Computed values

When alpha-potassium alanate is calculated with DD-r2SCANH, the computed band-gap energy is 8.18 eV.
We ran HSE on Mg3TeO6 (space group R3) and found that its computed band-gap energy is 5.04 eV.